Computed values

compound; symmetry; functional; mean nearest-neighbour (NN) distance of nickel for a coordination number of 12 [Å]; mean nearest-neighbour (NN) distance of cobalt for a coordination number of 12 [Å]
VMoCoNi₃; C2; GGA-PBE; 2.558; 2.557